DFT results

Formula & Symmetry & Theory & Remark & Result & observed \\
\hline
Ba$_5$Sn$_2$Bi$_5$ & C2/m, no. 12 & r²SCAN+rVV10 & - & PDOS(E$_F$) of barium 5d orbitals per eV per atom of Ba 0.25; PDOS(E$_F$) of tin 5s orbitals per eV per atom of Sn 0.097; PDOS(E$_F$) of tin 5p orbitals per eV per atom of Sn 0.39; PDOS(E$_F$) of bismuth 6s orbitals per eV per atom of Bi 0.032; PDOS(E$_F$) of bismuth 6p orbitals per eV per atom of Bi 0.23 & - \\
Cs2Ca3F8 & C2/m & DFT (r2SCAN) & - & ΔE(VB1–VB2) 0.01 eV & - \\
Sc$_2$HfIr$_3$Ge$_3$ & Amm2, no. 38 & DFT (r2SCAN) & - & compression modulus 188 GPa & - \\
Cs$_3$K$_3$CoF$_8$ & C2/m, no. 12 & hybrid DFT (HSE06) & - & calculated band gap E$_g$ 3.88 eV & - \\
MgAg$_3$ZnAl & Cmcm, no. 63 & DFT (r2SCAN) & - & bandwidth of hyperbolic dispersion 0.00 eV; average interband contribution to Im(ε) in the 800–2500 nm range 19 & - \\
Sr3Pd4In2 & C2/m & DFT (r2SCAN) & - & volume 25.1 Å3/atom & - \\
C22H18Ag4N4O8 & P-1 & r²SCAN+rVV10 & - & elastic tensor component C$_{44}$ 24.1 GPa; elastic tensor component C$_{55}$ 4.9 GPa; elastic tensor component C$_{66}$ 8.7 GPa; elastic tensor component C$_{14}$ 7.3 GPa; elastic tensor component C$_{15}$ -0.7 GPa; elastic tensor component C$_{16}$ -2.7 GPa & - \\
Li$_3$PaPu$_3$S$_8$ & R$\bar{3}$m, no. 166 & DFT (r2SCAN) & - & energy above the convex hull 33 meV per atom; cohesive energy 4.87 eV/atom; D$_{calc}$ 5.93 g/cc; ΔH$_f$ (incl. SOC) -1.889 eV/atom & - \\
K$_2$Li$_2$NpS$_4$ & C2/m, no. 12 & hybrid DFT (HSE06) & - & calculated band gap E$_g$ 2.59 eV & - \\
KDy$_2$Cl$_7$ & P2$_1$/c, no. 14 & r²SCAN+rVV10 & - & per-atom electron population of the occupied K(3p) states 6.0; normalized first moment of the occupied K 3p projected density of states about the VBM -11.22 eV; per-atom electron population of the occupied Dy(5d) states 1.7; per-atom electron population of the occupied Cl(3p) states 5.5; normalized first moment of the occupied Cl 3p projected density of states about the VBM -1.36 eV & - \\
La$_5$Ru$_2$Ir & I4/mcm, no. 140 & DFT (r2SCAN) & - & V$_{zz}$(Ru) -7.89 ×10²¹ V/m²; asymmetry parameter of the electric field gradient at Ru 0.21; Ru quadrupolar coupling magnitude 87.7 MHz; maximum ruthenium nuclear quadrupole resonance (NQR) frequency 26.1 MHz & - \\
Zr$_3$Mn$_2$In$_3$ & P$\bar{6}$2m, no. 189 & DFT (r2SCAN) & metallic, and in good metals electrons carry most of the heat & bulk/shear modulus ratio 1.76; longitudinal sound velocity 4.66 km s⁻¹; transverse sound velocity 2.65 km s⁻¹; average acoustic velocity 2.94 km s⁻¹; Debye temperature θ$_D$ 321 K; minimum phonon thermal conductivity 0.74 W/m-K & - \\
LaHfSbO$_6$ & P$\bar{3}$1c, no. 163 & DFT (r2SCAN) & - & minimum antimony–oxygen bond distance d$_{min}$ 1.99 Å; minimum hafnium–oxygen bond distance d$_{min}$ 2.09 Å; minimum lanthanum–oxygen bond distance d$_{min}$ 2.47 Å & - \\
NiCu$_2$Ga$_8$ & C2/m, no. 12 & DFT (r2SCAN) & - & ω$_p$ 7.10 eV; Fermi velocity v$_F$ (rms) 9.28 ×10⁵ m/s; λ × ρ$_0$ 9.72 ×10⁻¹⁶ Ω m²; minimum unscreened plasma frequency 6.24 eV; plasma frequency along the direction where it is highest 7.81 eV; resistivity–mean free path product along the best axis 7.98 ×10⁻¹⁶ Ω m² & - \\
Cs$_2$CdF$_5$ & P4/mmm, no. 123 & DFT (r2SCAN) & - & saturation magnetic polarisation J$_s$ 0.063 T; spin polarization ratio at the Fermi level -100 % & - \\
NbCrIr$_2$ & P4/mmm, no. 123 & DFT (r2SCAN) & - & mean atomic spin moment of chromium including its induced spin density 2.87 Bohr magnetons & - \\
GdFe$_2$Si$_2$ & I4/mmm, no. 139 & DFT (r2SCAN) & - & resistivity–mean free path product along the worst axis 24.2 ×10⁻¹⁶ Ω m²; spin polarisation of the current 82 % & - \\
parakeldyshite (Na2ZrSi2O7) & P-1 & hybrid DFT (HSE06) & - & calculated band gap E$_g$ 6.51 eV & - \\
Co$_2$NbSe$_3$ & P2$_1$/m, no. 11 & r²SCAN+rVV10 & - & volume 19.8 Å3/atom & - \\
bixbyite-type Tm$_2$S$_3$ & - & DFT (r2SCAN) & - & shear elastic modulus 31.3 GPa; Young's modulus of elasticity 82.2 GPa; Poisson ratio (ν) 0.31; D$_{calc}$ 5.92 g/cc; modulus of hydrostatic compression 73.5 GPa; Ranganathan–Ostoja-Starzewski anisotropy index 0.02 & Tm2S3 (novel type): density 6.06 g/cm³ (after shock compression) \\
Ba$_4$GeAt$_4$ & C2/m, no. 12 & r²SCAN+rVV10 & - & per-atom electron population of the occupied Ba(5p) states 6.0; normalized first moment of the occupied Ba 5p projected density of states about the VBM -14.10 eV; per-atom electron population of the occupied Ge(4s) states 1.7; normalized first moment of the occupied Ge 4s projected density of states about the VBM -6.57 eV; per-atom electron population of the occupied Ge(4p) states 4.5; normalized first moment of the occupied Ge 4p projected density of states about the VBM -0.35 eV & - \\
Rb$_2$BO$_3$ & P6$_3$/mmc, no. 194 & hybrid DFT (HSE06) & - & calculated minimum direct band gap 2.14 eV & - \\
YNb$_6$Sn$_6$ & Immm, no. 71 & DFT (r2SCAN) & - & real part of the dielectric constant at a wavelength of 633 nm 1.7; Im(ε) at 633 nm 19 & - \\
NaInThBr$_6$ & P$\bar{3}$1c, no. 163 & r²SCAN+rVV10 & - & V$_{zz}$(Na) 0.029 ×10²¹ V/m²; asymmetry parameter of the electric field gradient at Na 0.00; Na quadrupolar coupling magnitude 0.072 MHz; maximum sodium nuclear quadrupole resonance (NQR) frequency 0.036 MHz; V$_{zz}$(In) 0.55 ×10²¹ V/m²; asymmetry parameter of the electric field gradient at In 0.00 & - \\